Simulation summary

NbH2Cp adsorbed on Si-terminated NbSi2(10-12)
functional: rev-vdW-DF2
remark: the surface itself rearranges
minimum bond length from adsorbed-species niobium to surface silicon: 2.51 Å
shortest Nb-Nb bond length at the adsorbate/surface interface: 2.96 Å
minimum bond length from adsorbed-species hydrogen to surface niobium: 1.95 Å
longest niobium-carbon bond length in the adsorbate: 2.41 Å
longest C-C bond length in the adsorbate: 1.43 Å
longest niobium-hydrogen bond length in the adsorbate: 2.02 Å